First-principles data

crystal; space group; system; functional; remark; formation energy [eV per atom]
Cu2MgSiSe3Te; Cm; -; PET-OMat-S (machine-learned potential); -; -0.46
PtNb4; Fmmm; -; WC; doubtful: it includes the strain energy of another functional's geometry; -0.23
Mo2ZrB4; Immm; -; mBEEF; doubtful: it includes the strain energy of another functional's geometry; -0.61
Ga4In2Te3S3; Cm; -; vdW-DF-cx; doubtful: it includes the strain energy of another functional's geometry; -0.47
Cd4FeOTe3Se; P1; -; r2SCAN; -; -0.55
PtSrBaSi; R3m; -; r2SCAN; -; -0.77
Pt5Ti3; P4/mmm; -; SevenNet-0 (machine-learned potential); -; -0.94
AuInSn; P42/mmc; -; HSE06; -; -0.18
GaFeRuHf; F-43m; -; SOGGA; doubtful: it includes the strain energy of another functional's geometry; -0.44
AgLi2Pt9; P-3m1; -; PBEsol; -; -0.25
Zn2Hg3SeTe4; Imm2; -; r²SCAN-L; doubtful: it includes the strain energy of another functional's geometry; -0.29
nickel(II) selenide (NiSe); P-3m1; free-standing 2D crystal, 1L; HSE06; doubtful: it includes the strain energy of another functional's geometry; -0.19